DFT results

| formula | symmetry | system | functional | remark | result |
|---|---|---|---|---|---|
| ceria (cerium dioxide) | Fm-3m, No. 225 | La on the Ce site | DD-RSH-CAM | - | nearest-neighbour La–O distance, charge state -1 2.47 Å; off-center displacement of La (charge state -1) 0.00 Å |
| unsupported (001) thin film of brookite-phase TiO2 with 3 cation layers | - | 9.2 x 5.4 x 5.1 Å reference cell for hkl, uncovered surfaces | r²SCAN+rVV10 | not checked against measurements; it may have no barrier to the lower form; only metastable | surface stress f along the 5.44 Å cell axis (f > 0 for tension) 2.68 N/m; surface stress in the in-plane direction orthogonal to the 5.44 Å edge of the surface cell (positive values tensile) 1.90 N/m; magnitude of the shear component of the surface stress along the 5.44 Å axis 0.02 N/m |
| layered hexagonal GaN alloyed with Ca and Zr (16.7% and 16.7% of the cation sublattice, respectively), flat layers imposed | - | fully relaxed, single Ga32Ca8Zr8N48 SQS | HSE06 on r²SCAN+rVV10 geometries | not checked against measurements | energy above the wurtzite phase 244.5 meV per formula unit |
| interstitial C at the coincidence interface of Pnma NiSi(010) with Ta-terminated WC-type TaN(0001) | - | most stable interstitial site, solute density one per 1.42 nm², cells matched 5:19 at the surfaces, in-plane twist 7.4°, TaN strains 3.5% and -3% | r²SCAN | not checked against measurements; an idealized interface, with no sites tried inside the TaN | ΔE_seg (bulk interstitial reference in NiSi, negative = segregation favored) -2.39 eV |